We ran DFT (r2SCAN) on Sr3Bi2V3O14 (P-1) and found that its theoretical band gap is 0.00 eV.
When MgGaAlTe4 (I-4) is calculated with r2SCAN+rVV10, the theoretical density is 4.68 g/cc, the energy above the convex hull of competing phases is 0 meV per atom and the cohesive energy per atom is 3.29 eV/atom.
We ran anisotropic Eliashberg theory in r2SCAN on LiSc3S4 (Cmmm) and found that its anisotropic Eliashberg Tc with the r2SCAN functional (incl. SOC correction, if any) is 1.1 K.
We ran DFT (r2SCAN) on BaPdSi (P213) and found that its theoretical band gap is 0.00 eV.
When Ni7Cu2 (I4/mmm) is calculated with DFT (r2SCAN), the volume is 10.7 Å³ per atom.
We ran the Boltzmann equation for a metal (on r2SCAN's electron-phonon coupling, with PBEsol's spin-orbit correction) on Sc5Hf3N8 (R-3m) and found that its electronic mean free path ℓ at T = 300 K from r²SCAN, with any spin–orbit coupling correction included is 12.8 nm, its phonon contribution to the electrical resistivity at 300 K is 10.23 μΩ·cm, its r2SCAN resistivity of a square wire of width 8 nm at 300 K, including any spin-orbit correction is 26.9 μΩ·cm, its electron Drude lifetime τD at T = 300 K from r2SCAN, with spin–orbit correction if any is 13.1 fs, its resistivity anisotropy ρ_max/ρ_min (r2SCAN, with any spin-orbit correction) is 1.01 and its r2SCAN electron-phonon resistivity at 300 K in the lowest-resistivity direction, including any SOC correction is 10.21 μΩ·cm.
We ran DFT (PBEsol) on zinc-blende BeSe (F-43m) (temperature: 300) and found that its c-axis lattice thermal conductivity at 300 K (BTE, PBEsol) is 110.18 W/m-K.
When CuHg2Se3 (Imm2) is calculated with DFT (r2SCAN), the volume is 25.9 Å³ per atom.
We ran DFT (r2SCAN) on ordered ScSe0.5S0.5 (R-3m) and found that its shear modulus is 51 GPa and its tensile modulus is 131 GPa.
When Ba4Sr8Ca (R-3m) is calculated with r2SCAN+rVV10, the bulk elastic modulus is 11 GPa.
When the (100) surface of Ta2NbB2 (P4/mbm) is calculated with DFT (r2SCAN), the surface formation energy is 3.41 J m⁻².
We ran DFT (r2SCAN) on rock-salt ScBi (Fm-3m) and found that its shear modulus is 36 GPa and its tensile modulus is 92 GPa.
When orthorhombic perovskite YScO3 is calculated with r2SCAN+rVV10, the volume is 12.2 Å³ per atom.
We ran DFT (r2SCAN) on Sm5Pt2Te2 (Cmce) and found that its bulk elastic modulus is 66 GPa.
When wurtzite-derived Zn3MoN4 (temperature: 300, grain: 50) is calculated with Boltzmann equation in PET-MAD, on a structure that the potential relaxed and DFT didn't, the coherence fraction κC/κL at 300 K (MLIP, BTE) is 0.67 %, the 4-phonon scattering normalised by total scattering for heat-transporting modes at 300 K (phonon Boltzmann equation, MLFF) is 6.9 %, the phonon MFP at 50% of cumulative κL at 300 K from the Boltzmann transport equation with an MLIP is 213.5 nm, the a-axis lattice thermal conductivity at 300 K (BTE, machine-learned potential) is 36.85 W/m-K, the MLIP-based phonon thermal conductivity in the b direction at 300 K from Boltzmann transport theory is 37.51 W/m-K and the lattice thermal conductivity κL in the c direction at 300 K from the phonon BTE with a machine learning interatomic potential is 39.92 W/m-K.
When Cu2Ti3O8 (C2/m) is calculated with r2SCAN+U, with HSE06's ε∞, the maximum zone-center phonon frequency with LO-TO splitting is 761 cm^-1.
We ran DFT (r2SCAN) on La2Sc2Ga2O (I4/mmm) and found that its ΔHf is -1.44 eV/atom.
We ran optB86b-vdW on AgCu2SbS4 (I-42m) and found that its ΔHf is -0.20 eV/atom.
We ran DFT (r2SCAN) on AgCdSeF (Pmma) and found that its theoretical density is 6.49 g/cc, its energy above the convex hull of competing phases is 214 meV per atom, its cohesive energy per atom is 2.80 eV/atom and its Fermi-level density of states is 0.03 per eV per atom.
When TaMo3 (Immm) is calculated with DFT (r2SCAN), the net transport spin polarization along the majority-spin direction is 0.00 %, the minimum plasma frequency over all directions is 6.55 eV, the maximum directional plasma frequency ωp,max is 7.33 eV, the resistivity × mean free path (ρλ) is 9.0 10⁻¹⁶ Ω m², the ρλ along the best axis is 8.2 10⁻¹⁶ Ω m² and the resistivity scaling figure of merit ρ0 × λ (worst axis) is 10.5 10⁻¹⁶ Ω m².
When orthorhombic La2CuO4 is calculated with r2SCAN+U, the theoretical smallest direct band-gap energy Eg,dir is 1.81 eV.
When AgCu2NbSe4 (P-42m) is calculated with hybrid DFT (HSE06), the theoretical band gap is 2.02 eV.
When the (101) surface plane of HfMnSi (Pnma) is calculated with DFT (r2SCAN), the vacuum work function is 3.76 eV.
When the (151) surface of ScGe2 (Cmcm) is calculated with DFT (r2SCAN), the surface formation energy is 1.13 J m⁻².
We ran vdW-DF-cx on Hg3SeS2 (Cc) and found that its ΔHf is -0.13 eV/atom.
When BaGaBi2 (I4/mmm) is calculated with DFT (r2SCAN), the ΔHf is -0.55 eV/atom.
When the (111) surface plane of Li8SrAl4 (I4/mmm) is calculated with DFT (r2SCAN), the surface formation energy is 0.68 J m⁻².
We ran DFT (r2SCAN) on the (11-22) surface of ScRh6Ge4 (P-6m2) and found that its vacuum work function is 4.45 eV.
We ran DFT (PBEsol) on Nb2Co3Ga2 (R3m) and found that its theoretical density is 8.70 g/cc, its energy above the convex hull of competing phases is 9 meV per atom and its Fermi-level density of states is 0.89 per eV per atom.
When BiIn2O5 (C2/c) is calculated with r2SCAN, with independent particles, the extinction coefficient κ of the film at a wavelength of 193 nm is 1.00, the film n at 193 nm is 2.15 and the thickness for OD 3 at 193 nm is 105 nm.
When YPt8P2 (C2/m) is calculated with DFT (r2SCAN), the volume is 16.2 Å³ per atom.
We ran ensemble Monte Carlo (on r2SCAN's valleys corrected by HSE06) on CuHg2BS4 (I-4) and found that its drift velocity of electrons at 600 K in an electric field of 100 kV/cm is 0.84 10⁷ cm/s.